compound  space group  case  functional  remark  result
ordered Hf0.5Zr0.5O2  Pc  interstitial H (H_i), polar orthorhombic phase, Hf and Zr in alternate (001) planes, charge 0, spin 1/2, about C1 symmetry, nucleus: Zr with 7 O at 2.05 to 2.25 Å, 3.53 Å from the atom with the most spin  PBEsol on HSE06 geometries  hardly checked against measurements for such a metal; this charge is never the stable one; the orbital term is left out, and may be large; the isotropic part lacks core polarization  ⁹¹Zr anisotropic hyperfine coupling constant b (A∥ = a + 2b) 1.43 MHz
bare W(110)  -  bis(tert-butylimido)bis(dimethylamido)molybdenum adsorbed on a full inhibitor layer of butanal (bound by butanal → C4H7O* + ½ H2; 4.0 per nm²), 1.48 nm² cell, gas at 10 Pa  transition-state theory on r2SCAN+rVV10  not checked against measurements; with estimated vibrations  log10 of the equilibrium fractional coverage of the molecular (non-dissociated) precursor state at 250 °C, ignoring its reactions -9.7
atomic O adsorbed on β-Si3N4(0001) with 6.0 OH and 6.0 NH per nm²  -  coverage 0.67 per nm²  r2SCAN+rVV10  the surface is metastable, as it has a lower form; a bond of the surface opens  surface deformation energy 2.93 eV; adsorbate-surface interaction energy relative to the deformed fragments -5.33 eV; nonlocal dispersion contribution to the adsorption energy -0.10 eV; ZPE change on adsorption 0.11 eV; highest harmonic wavenumber of the adsorbate 1072 cm-1
COS on amorphous SiO2 with 4.1 OH/nm²  -  adsorbed as the whole molecule, 0.69 per square nanometre  r2SCAN+rVV10  one small patch, and a learned potential made the glass; the surface is metastable, as it has a lower form  Bader net charge on the adsorbed molecule or its fragments 0.01 e; adsorption-induced vacuum level shift 0.09 eV
the reactant complex of the gas-phase ligand exchange SiH2Cl2 + AlI3 → SiH2ClI + AlClI2  -  singlet  ωB97X-D3(BJ)  -  S − ΣS(free reactants) at 298 K, 1 bar -154.3 J/(mol K); net charge of the first reactant fragment from Hirshfeld population analysis 0.20 e
a-InGaZnO4 (cooling rate 3 K/ps)  -  O atom (bonded to 2 In, 1 Ga and 1 Zn; to 2 In and 1 Zn without the defect; 2.82 Å from the defect) at an O vacancy holding two H (charge +2; as one H on metal and a hydroxyl; the missing O was bonded to 3 In and 1 Zn; nearest metals In at 2.1 Å, In at 2.1 Å, In at 2.6 Å, Zn at 2.7 Å and Ga at 3.2 Å)  LAK on r2SCAN geometries  such values missed their lab check; a learned potential made the glass  ¹⁷O quadrupolar coupling constant C_Q -3.26 MHz
*CH2N → *CH2 + *N on CoSi2(111) (Si-terminated)  -  -  optB88-vdW//rev-vdW-DF2  not checked against measurements; the surface itself rearranges  reaction energy for separately adsorbed reactants and products 0.73 eV
gaseous SiCl(OMe)3⁻  -  doublet, anion of: chlorotrimethoxysilane  ωB97X-D3(BJ)  the ion is at best metastable  lowest sum of Hirshfeld atomic spin populations over one methoxido ligand 0.04; highest Hirshfeld spin population on any one OMe ligand 0.10